{"compound": "amorphous In-Ga-Zn-O (In:Ga:Zn = 1:3:6)", "system": "Zn atom (bonded to 4 O; 3.01 Å from the defect) at interstitial H (charge -1; as a hydroxyl; nearest metals Zn at 2.4 Å, In at 2.6 Å, Ga at 2.6 Å, Ga at 2.6 Å and Zn at 2.7 Å)", "method": "r2SCAN meta-GGA", "remark": "such values missed their lab check; a learned potential made the glass; metals trap two of the electrons, and in HSE06 such forms are almost never as stable as charge +1", "quadrupole coupling C_Q of ⁶⁷Zn [MHz]": 18.7, "field-gradient asymmetry η": 0.55}
{"compound": "VN (vanadium mononitride)", "space_group": "No. 187", "system": "La incorporated on the vanadium sublattice", "method": "PBEsol on r2SCAN geometries", "remark": "not checked against measurements", "solution energy (against bulk La and bulk V) [eV]": 7.45}
{"compound": "w-aluminum nitride", "system": "Ca-Li pair (Ca_Al–Li_Al), charge 0, spin 1/2, about C1 symmetry, nucleus: N with 1 N at 1.39 Å, 2 Al at 1.95 to 1.96 Å and 1 Li at 1.96 Å, 1.39 Å from the atom with the most spin", "method": "HSE06 hybrid DFT", "principal ¹⁴N hyperfine value (smallest in size) [MHz]": -5.62, "principal ¹⁴N hyperfine value (middle in size) [MHz]": -6.28, "principal ¹⁴N hyperfine value (largest in size) [MHz]": 57.7, "core-polarization part of the isotropic ¹⁴N hyperfine coupling [MHz]": -20.7}
{"compound": "gaseous Mg(iPr-amd)2", "system": "name: bis(N,N'-diisopropylacetamidinato)magnesium", "method": "G0W0@ωB97X-D3(BJ)//ωB97X-D3(BJ)", "remark": "not checked against measurements", "binding energy of occupied level 26 (counted from the highest, with levels of like energy grouped) [eV]": 28.5}
{"compound": "gas-phase dissociative ionization e⁻ + InPhCl2 → InPhCl⁺ + Cl + 2 e⁻", "method": "CCSD(T)//ωB97X-D3(BJ)", "remark": "not checked against measurements", "thermochemical threshold energy at 0 K [eV]": 10.77}
{"compound": "wurtzite GaN", "space_group": "P63mc", "system": "interstitial Ru, charge +1, spin 1/2, about Cs symmetry, nucleus: Ga with 4 N at 1.93 to 1.95 Å, 3.93 Å from the atom with the most spin", "method": "DD-PBE0 on HSE06 geometries", "remark": "this charge is never the stable one; the isotropic part lacks core polarization", "isotropic ⁶⁹Ga hyperfine coupling a [MHz]": 43.0, "axial ⁶⁹Ga hyperfine coupling b (A∥ = a + 2b) [MHz]": 4.38}
{"compound": "α-quartz germanium oxide", "system": "H interstitial defect, net spin 1 μB at charge 0 and 0 μB at charge -1", "method": "r2SCAN meta-GGA", "remark": "one charge is never the lowest (negative U); one vibration describes it poorly; such values missed their lab check", "Huang Rhys factor (charge 0, from the geometry of charge -1)": 130, "effective phonon energy (charge 0, along the 0/-1 configuration coordinate) [meV]": 17, "effective phonon energy (charge -1, along the 0/-1 configuration coordinate) [meV]": 25, "emission width at 0 K (hole capture at charge -1) [eV]": 0.48}
{"compound": "gaseous NbCl5(OMe2)⁺", "system": "doublet, cation of: pentachloro(dimethyl ether)niobium", "method": "ωB97X-D3(BJ)", "shortest Nb-Cl distance (center to ligand) [Å]": 2.209, "longest Nb-Cl distance (center to ligand) [Å]": 2.448, "Nb-O distance [Å]": 2.227, "smallest Cl-Nb-Cl angle [degrees]": 62, "largest Cl-Nb-Cl angle [degrees]": 155, "smallest Cl-Nb-O angle [degrees]": 82}
{"compound": "2nd intermediate of Ga-As scission in GaAs wet etching (etchant HF, water solvent, cluster model Ga(OH)2(H2O)-AsH2)", "system": "1 further explicit water, etchant at 1 mol/L, a path on which the metal first binds the new group; at this point: with the bond whole and a new group other than water on the metal", "method": "B3LYP-D4/C-PCM", "Ga-As distance (bond to the leaving group) [Å]": 2.480, "Ga-F distance (new bond) [Å]": 1.832, "angle between the new bond and the bond to the leaving group [degrees]": 105}
{"compound": "amorphous Ga-Zn oxide (Ga:Zn = 1:1)", "system": "Ga atom (neighbours O at 1.80, 1.80, 1.87 and 1.88 Å; nearest metal Zn at 2.73 Å; 3.31 Å from the defect) at interstitial H (charge +1; as a hydroxyl; nearest metals Zn at 2.4 Å, Zn at 2.4 Å, Zn at 2.6 Å, Ga at 2.7 Å and Zn at 2.7 Å)", "method": "r2SCAN meta-GGA", "remark": "such values missed their lab check; a learned potential made the glass; includes a lasting rearrangement of the glass", "quadrupole coupling C_Q of ⁷¹Ga [MHz]": -20.4, "field-gradient asymmetry η": 0.22}
{"compound": "the reaction CHCHCH* → C2H2* + CH* on Co(0001)", "method": "r2SCAN+rVV10//rev-vdW-DF2", "remark": "the same calculation in rev-vdW-DF2 missed its lab check; the saddle has no imaginary mode on a rigid slab; DFT didn't follow the whole path", "activation barrier from the adsorbed reactant [eV]": 0.91}
{"compound": "an N vacancy near the interface of SiO2 on the polar faces of GaN", "system": "0.7 Å into the GaN from interface 2, the N face, (000-1), of GaN against SiO2, at a site bonded to 3 Ga + 1 Si", "method": "HSE06 hybrid DFT", "remark": "one site in one model; a metastable level; this method missed its lab check", "transition level above valence band of GaN (0/-1) [eV]": 2.85, "transition level below conduction band of GaN (0/-1) [eV]": 0.36, "transition level above valence band of amorphous SiO2 (0/-1) [eV]": 3.91, "transition level below conduction band of amorphous SiO2 (0/-1) [eV]": 3.56}
{"compound": "C (carbon)", "space_group": "No. 227", "system": "Ge-H pair (Ge_C–H_i), net spin 0 μB at charge +1 and 1 μB at charge 0", "method": "DD-r2SCAN", "remark": "it has rearranged away from the named sites; the pair isn't bound at some charges; such values missed their lab check", "vertical emission energy if radiative (electron capture at charge +1) [eV]": 3.62, "vertical photoionization energy (electron release from charge 0) [eV]": 4.31, "vertical emission energy if radiative (hole capture at charge 0) [eV]": 1.28, "vertical photoionization energy (hole release from charge +1) [eV]": 1.97}
{"compound": "anatase titania", "system": "N-N pair (N_O–N_O), charge -1, spin 1/2, about C1 symmetry, nucleus: Ti with 2 N at 1.87 to 1.96 Å and 4 O at 1.96 to 2.04 Å, 1.96 Å from the atom with the most spin", "method": "r2SCAN on HSE06 geometries", "remark": "this charge is never the stable one; in a test radical the isotropic part was over 25% off the all-electron value", "isotropic ⁴⁷Ti hyperfine coupling a [MHz]": 6.57, "axial ⁴⁷Ti hyperfine coupling b (A∥ = a + 2b) [MHz]": -0.35}
{"compound": "Si(111):OH (one OH bound to each first-layer Si)", "system": "etch step (*Si)3Si(OH) + HF(g) + HF(g) → (*Si)2SiF(OH) + *SiH + HF(g) (HF breaking the Si-Si back bond, with a second HF as the proton's relay), 1.15 nm² cell", "method": "HSE06-D3(BJ)//r2SCAN+rVV10 with a ωB97M-V cluster correction", "remark": "not checked against measurements", "co-adsorption energy of both molecules before reaction (negative if bound) [eV]": -1.49, "reaction energy (from the separated reactants to the separated products) [eV]": -0.63, "reaction energy (from the separated reactants to the adsorbed products, before desorption) [eV]": -1.05}
{"compound": "CH2CN adsorbate on the Hf/N-terminated HfN(100) facet", "method": "r2SCAN+rVV10//rev-vdW-DF2", "remark": "the same calculation in rev-vdW-DF2 missed its lab check", "formation energy (against CH4(g), NH3(g) and H2(g)) [eV]": 1.77}
{"compound": "F-43m InSb containing 4.5×10²⁰ cm⁻³ of C_In defects (3.12% of In sites)", "system": "periodic array of neutral dopants, at the undoped r2SCAN+rVV10 lattice, no spin-orbit coupling", "method": "TASK on r2SCAN geometries", "remark": "not checked against measurements; its carriers are neither clearly free nor bound", "shift of the valence band edge on doping (aligned at the host's cores) [eV]": -0.027, "spectral weight kept by the valence band edge [%]": 95, "share of the valence band edge on C [%]": 0.5}
{"compound": "monoclinic HfO2", "space_group": "P21/c", "system": "Sn on Hf's site next to Sr on Hf's site, charge -2", "method": "r2SCAN meta-GGA", "Bader charge of O (one atom 0.9 Å from the defect's centre) [e]": -1.30, "Bader charge of O (one atom 2.2 Å from the defect's centre) [e]": -1.31, "Bader charge of O (one atom 2.4 Å from the defect's centre) [e]": -1.31, "Bader charge of O (one atom 2.6 Å from the defect's centre) [e]": -1.34, "Bader charge of Hf (one atom 2.9 Å from the defect's centre) [e]": 2.62, "Bader charge of Hf (one atom 3.1 Å from the defect's centre) [e]": 2.64}
{"compound": "the aqueous oxidation of the Si-Ge bond of SiH2-Ge on an edge of a ten-atom cage cut from silicon and capped with H, as on a (100) face, with Si elsewhere (a cluster model of SiGe) by peracetic acid", "system": "3 further explicit waters, etchant at 1 mol/L, one-step oxidation", "method": "LC-ωPBE-D3(BJ)/SMD//B3LYP-D4", "remark": "this method missed its lab check; a structure keeps a stray imaginary mode; ωB97M-V's barriers for Ge and SiGe are far above those from measured etch rates", "Gibbs energy barrier at 25 °C (largest rise from the reactants or any minimum reached first) [kJ/mol]": 137.6, "log10 of the Eyring rate per bond in s⁻¹ (25 °C, 1 mol/L of etchant)": -11.3}
{"compound": "amorphous In-Ga-Zn-O (In:Ga:Zn = 1:1:2)", "system": "O atom (neighbours Ga at 1.84 Å (which has 4 O), Ga at 1.88 Å (4 O), Zn at 1.95 Å (4 O)), defect-free, quenched sample 7", "method": "LAK ΔSCF on r2SCAN geometries", "remark": "not checked against measurements; a learned potential made the glass", "core-level O 1s binding-energy shift (relative to its element's mean in the defect-free film) [eV]": 0.47}
{"compound": "aqueous Sn-O scission with H2O2 as the etching species (no O-O cleavage, Sn(OH)3-OSn(OH)3 cluster for SnO2)", "system": "3 further explicit waters, etchant at 1 mol/L, a path on which the metal first binds the new group", "method": "r2SCAN-D4/SMD//B3LYP-D4", "remark": "this method missed its lab check; in ωB97M-V/SMD it lies below a neighboring minimum, so is no barrier from that side; includes the metal's uptake of water; the metal may hold too few waters; forms with a further bridge, which can be much lower, were left out", "Gibbs energy of the second transition state relative to the separated reactants (H transfer, 25 °C) [kJ/mol]": -98.4}
{"compound": "initially bare NiSi(010), in the setting Pnma, whose b is the shortest axis, after adsorbing 14.2 O per nm²", "system": "removal of one surface atom as SiO(g), 1.13 nm² cell", "method": "rev-vdW-DF2//r2SCAN+rVV10", "remark": "not checked against measurements; a rebuilt layer, which a real surface needn't reach; an upper bound; the starting surface has a lower form", "removal energy (at the easiest site found, with any ligands taken from the surface) [eV]": 4.65}
{"compound": "the reaction Al(CH3)2Cl* → Al(CH3)2* + Cl* on Al-terminated γ-TiAl(110) precovered with 6.6 I per nm²", "system": "1.37 nm² cell", "method": "r2SCAN+rVV10//rev-vdW-DF2", "remark": "the same calculation in rev-vdW-DF2 missed its lab check on clean surfaces' barriers; the surface itself rearranges; the layer rearranges into a higher form than its reference, and a lower one may exist; may include a further rebuilding of the surface; any barrier to entering the layer is left out; the slab's lower magnetic state isn't used", "energy of the transition state relative to the gas-phase reactant [eV]": -0.12}
{"compound": "gas-phase dissociative electron attachment e⁻ + CrCp(CO)2(NO) → CrCp(CO)2⁻ + NO", "method": "PBE0-D3(BJ)//ωB97X-D3(BJ)", "remark": "not checked against measurements; the double hybrid and the other functionals disagree; a ground state's spin is unsure", "thermochemical threshold energy at 0 K [eV]": 1.38}